Simulation summary

compound & space group & method & largest longitudinal e [C/m²] & largest longitudinal d [pC/N] & largest shear d [pC/N] & size of hydrostatic d [pC/N] & largest longitudinal g [mV m/N] & largest thickness coupling k2 [%] \\
\hline
Tm₃Au₃Sb₄ & I-43d & r2SCAN meta-GGA & 1.21 & 13.9 & 24.0 & 0.0 & 45.3 & 3.4 \\
MgGaAlSe₄ & I-4 & r2SCAN+rVV10 and r2SCAN & 0.19 & 3.3 & 8.3 & 0.0 & 45.2 & 0.6 \\
Y₃FeO₆ & Cmc2₁ & r2SCAN+U and HSE06 & 0.25 & 2.0 & 4.7 & 0.1 & 16.0 & 0.2 \\
La₃AuGeS₇ & P6₃ & r2SCAN meta-GGA & 0.50 & 9.4 & 12.9 & 1.6 & 60.6 & 1.6 \\
wurtz-stannite Ag₂CdGeS₄ & - & r2SCAN meta-GGA & 0.44 & 9.0 & 16.6 & 0.6 & 99.7 & 2.3 \\
BiAlO₃ & R3m & r2SCAN meta-GGA & 5.20 & 90.6 & 187 & 18.5 & 112 & 36.2 \\
Li₃VO₄·6H₂O & R3 & r2SCAN meta-GGA & 0.08 & 2.1 & 3.4 & 1.1 & 39.4 & 0.2 \\
SrCaSn₂O₆ & Pmc2₁ & r2SCAN meta-GGA & 0.18 & 0.9 & 2.2 & 0.1 & 6.2 & 0.1 \\
SrMgNiH₄ & P2₁3 & r2SCAN meta-GGA & 0.22 & 3.1 & 5.3 & 0.0 & 19.7 & 0.3 \\
layered perovskite Sr₂Nb₂O₇ & Cmc2₁ & r2SCAN meta-GGA & 2.90 & 24.2 & 28.3 & 6.8 & 61.4 & 12.4 \\
CaBi₂SnO₆ & R3 & r2SCAN meta-GGA & 4.57 & 194 & 379 & 33.1 & 136 & 40.6 \\
MgTi₂O₅ & Cmc2₁ & r2SCAN meta-GGA & 1.02 & 3.6 & 11.9 & 1.2 & 10.3 & 0.7 \\